{"formula": "KLaS2(10-14) [R-3m] grown on Si(100) [Fd-3m]", "xc": "r2SCAN+rVV10 with HSE06 band edges", "valence offset (film less substrate) [eV]": -1.61, "conduction offset (film less substrate) [eV]": 0.716}
{"formula": "P212121 Ag2SiO3(001) on Ibam Ba2ZnAs2(010)", "xc": "r2SCAN+rVV10 with HSE06 band edges", "valence offset (film less substrate) [eV]": -1.70, "conduction offset (film less substrate) [eV]": -0.794}
{"formula": "BaTiO3(100) [P4mm] on PdSe2(001) [Pbca]", "xc": "r2SCAN+rVV10", "work of separation [J/m²]": 0.720, "shortest distance across [Å]": 2.77, "interface dipole [eV]": 0.244}
{"formula": "Ni(100) [Fm-3m] on Cu2ZnGeS4(001) [I-42m]", "xc": "r2SCAN+rVV10", "shortest distance across [Å]": 2.15, "interface dipole [eV]": 0.425}
{"formula": "BAs(110) [F-43m] on SiC2N4(110) [Pn-3m]", "xc": "r2SCAN+rVV10", "shortest distance across [Å]": 1.45, "interface dipole [eV]": 0.335}
{"formula": "Ni3P(100) [I-4] on LuS(100) [Fm-3m]", "xc": "r2SCAN+rVV10", "work of separation [J/m²]": 2.82, "shortest distance across [Å]": 2.22, "contact potential [eV]": 2.38}
{"formula": "vertical BiITe/PtSeS heterostructure of monolayers", "xc": "r2SCAN+rVV10 with HSE06 band edges", "electron barrier from the lower sheet into the upper [eV]": -0.143}
{"formula": "RuTe2(100) [Pa-3] grown on SnO2(110) [P42/mnm]", "xc": "r2SCAN+rVV10 with HSE06 band edges", "valence offset (film less substrate) [eV]": 1.72, "conduction offset (film less substrate) [eV]": -0.435}
{"formula": "Pm-3m PdCu3(111) on R3m InSe(0001)", "xc": "r2SCAN+rVV10", "remark": "this method failed a lab check: work of separation", "work of separation [J/m²]": 0.856}
{"formula": "Co3Mn2Si", "sg": "P63/mmc", "xc": "r2SCAN", "strain at the best simple match to Ni(111) that keeps its symmetry [%]": 4.5}
{"formula": "Rb2HgO2(110) [I4/mmm] covered by Ru2B3(10-12) [P63/mmc]", "xc": "r2SCAN+rVV10 with HSE06 band edges", "remark": "this method failed a lab check: a barrier's change between two metals on one substrate", "electron barrier [eV]": 1.32, "hole barrier [eV]": 2.07}
{"formula": "NiSi2(110) [Fm-3m] on Ag2O(110) [Pn-3m]", "xc": "r2SCAN+rVV10", "remark": "this method failed a lab check: work of separation", "work of separation [J/m²]": 2.48}
{"formula": "vertical InOBr/phosphorene heterostructure of monolayers", "xc": "r2SCAN+rVV10 with HSE06 band edges", "electron barrier from the lower sheet into the upper [eV]": -0.458}
{"formula": "CoSi2(111) [Fm-3m] on CeO2(111) [Fm-3m]", "xc": "r2SCAN+rVV10", "shortest distance across [Å]": 1.68, "interface dipole [eV]": 0.681}
{"formula": "Pb(100) [Fm-3m] on Hf5Te4(110) [I4/m]", "xc": "r2SCAN+rVV10", "work of separation [J/m²]": 0.850, "shortest distance across [Å]": 3.08, "contact potential [eV]": 0.343}
{"formula": "SrTiO3(100) [Pm-3m] grown on SrSe(100) [Fm-3m]", "xc": "r2SCAN+rVV10 with HSE06 band edges", "valence offset (film less substrate) [eV]": -2.00, "conduction offset (film less substrate) [eV]": -1.61}
{"formula": "film of Ni(111) on BaO(001)", "xc": "r2SCAN+rVV10", "remark": "this method failed a lab check: a work of adhesion's change between two substrates", "work of separation [J/m²]": 1.02, "work of adhesion (at most twice the metal's surface energy) [J/m²]": 1.02, "contact angle [degrees]": 126}
{"formula": "Ni2Si(001) [Pnma] on Ta3N5(001) [Cmcm]", "xc": "r2SCAN+rVV10", "remark": "this method failed a lab check: work of separation", "work of separation [J/m²]": 2.67}
{"formula": "Sr3P4(110) [Fdd2] grown on InP(100) [F-43m]", "xc": "r2SCAN+rVV10 with HSE06 band edges", "valence offset (film less substrate) [eV]": 0.0691, "conduction offset (film less substrate) [eV]": 0.188}
{"formula": "BaNbO3(100) [Pm-3m] on InSe(0001) [P-6m2]", "xc": "r2SCAN+rVV10", "remark": "this method failed a lab check: work of separation", "work of separation [J/m²]": 0.874}
{"formula": "Pmmn CuTe(001) on Fm-3m KBr(110), fit 3", "xc": "r2SCAN+rVV10", "shortest distance across [Å]": 3.55, "interface dipole [eV]": 0.146}
{"formula": "InN(11-20) [P63mc] on MnO2(110) [P42/mnm]", "xc": "r2SCAN+rVV10", "work of separation [J/m²]": 1.82, "shortest distance across [Å]": 2.12, "interface dipole [eV]": -2.11}
{"formula": "ZnS(100) [F-43m] on SiO2(001) [P41212]", "xc": "r2SCAN+rVV10", "shortest distance across [Å]": 1.87}
{"formula": "Pd(111) [Fm-3m] on GaSe(0001) [P-6m2], lattice match 2", "xc": "r2SCAN+rVV10", "remark": "this method failed a lab check: work of separation", "work of separation [J/m²]": 1.23}
{"formula": "Pbcn V2C(110) on P-6m2 WC(10-10)", "xc": "r2SCAN+rVV10", "work of separation [J/m²]": 5.40, "shortest distance across [Å]": 1.85, "contact potential [eV]": -1.68}
{"formula": "film of Sb(0001) on La2SiO5(100)", "xc": "r2SCAN+rVV10 with HSE06 band edges", "electron barrier [eV]": 3.61}
{"formula": "Ag3Sn(100) [Pmmn] on CuAl2(101) [I4/mcm]", "xc": "r2SCAN+rVV10", "work of separation [J/m²]": 1.81, "shortest distance across [Å]": 2.54, "contact potential [eV]": -0.0874}
{"formula": "Fm-3m NbN(100) on 6H SiC(10-10)", "xc": "r2SCAN+rVV10 with HSE06 band edges", "remark": "this method failed a lab check: a barrier's change between two metals on one substrate", "electron barrier [eV]": 1.45, "hole barrier [eV]": 1.46}
{"formula": "Rb2PtC2(10-10) [P-3m1] on La2Zr2O7(110) [Fd-3m]", "xc": "r2SCAN+rVV10", "work of separation [J/m²]": 0.644, "shortest distance across [Å]": 2.72, "interface dipole [eV]": -1.23}
{"formula": "ZnSe(110) [F-43m] on BaSrTi2O6(100) [I4mm] [perovskite (110)]", "xc": "r2SCAN+rVV10", "work of separation [J/m²]": 0.886, "shortest distance across [Å]": 2.01, "interface dipole [eV]": 1.86}
{"formula": "BaZrN2(001) [P4/nmm] on NiF2(100) [P42/mnm]", "xc": "r2SCAN+rVV10", "work of separation [J/m²]": 0.598, "shortest distance across [Å]": 2.71, "interface dipole [eV]": -2.59}
{"formula": "P212121 As2O5(100) on F-43m ZnS(100)", "xc": "r2SCAN+rVV10", "work of separation [J/m²]": 1.30, "shortest distance across [Å]": 1.91, "interface dipole [eV]": 1.37}